Calculated properties

| Formula | Symmetry | Theory | Volume [Å³/atom] |
|---|---|---|---|
| orthorhombic HfZrTi<sub>2</sub>Si<sub>4</sub> | Pmmm | PBEsol | 16 |
| tetragonal Y<sub>2</sub>ScInN<sub>4</sub> | I4/mmm | PET-OMat-S+D3(BJ) (machine-learned potential) | 13 |